First-principles data

We ran r²SCAN, quasi-harmonic to first order on tetragonal HfTiWAu (P4/nmm) and found that its r²SCAN linear thermal expansion coefficient αc at 300 K is 15.7 ×10⁻⁶ K⁻¹.